{"formula": "CsI3", "sg": "#62", "xc": "r2SCAN+rVV10", "mass density [g cm⁻³]": 4.59, "energy above the lowest-energy combination of other phases [meV/atom]": -13, "E_coh [eV per atom]": 2.24, "observed": "density = 4.47 g/cm³ (orthorhombic, 298 K)"}